{"compound": "trigonal Ac2O3", "space_group": "P-3m1, no. 164", "system": "at 4 GPa", "method": "HSE06", "unit cell dimension a [Å]": 4.051, "unit cell dimension c [Å]": 6.171, "D_calc [g cm⁻³]": 9.506, "⟨d_NN⟩ [Å]": 2.505, "minimum distance from O to its nearest neighbors [Å]": 2.437, "longest O–X distance (X = first-shell neighbor) [Å]": 2.779, "observed": "Ac2O3 (hexagonal La2O3 type, P-3m1) at ambient pressure: a = 4.07, c = 6.29 Å (X-ray diffraction); Ac2O3 (hexagonal, P-3m1) at ambient pressure: density 9.19 g/cm³ (293 K)"}
{"compound": "rhombohedral La2Rh", "space_group": "R-3m, no. 166", "system": "-0.8% biaxial strain in the (0001) plane", "method": "r2SCAN", "unit cell dimension a [Å]": 4.213, "unit cell dimension c [Å]": 18.84, "D_calc [g cm⁻³]": 6.550, "⟨d_NN⟩ [Å]": 2.867, "minimum distance from Rh to its nearest neighbors [Å]": 2.867, "longest Rh–X distance (X = first-shell neighbor) [Å]": 2.867}
{"compound": "Sb2Se2Te", "space_group": "R-3m", "method": "HSE06+D3", "unit cell dimension a [Å]": 4.079, "unit cell dimension c [Å]": 29.91, "D_calc [g cm⁻³]": 6.114, "⟨d_NN⟩ [Å]": 2.853, "minimum distance from Se to its nearest neighbors [Å]": 2.786, "longest Se–X distance (X = first-shell neighbor) [Å]": 2.786, "observed": "a = 4.12, c = 29.5 Å (hexagonal, single crystal, approximate, end of single-phase solid solution range)"}
{"compound": "cubic V6RhGa", "space_group": "Pm-3, no. 200", "method": "r2SCAN", "unit cell dimension a [Å]": 4.746, "D_calc [g cm⁻³]": 7.428, "⟨d_NN⟩ [Å]": 2.423}